DFT results

r2SCAN+rVV10 predicts that the reaction PhCOOH → C7H5O2* + H* (by O-H scission, opening one of the surface's Si-O bonds; PhCOOH = benzoic acid) on methylated a-SiO2 representing SiOCH, with surface densities of 2.8 nm⁻² for Si-CH3 and 1.4 nm⁻² for OH (1.45 nm² cell) (remark: one patch of a glass that a learned potential made; the slab may have a lower form) has a length of the new H-O bond in the product of 0.99 Å and a length of the new O-Si bond in the product of 1.69 Å.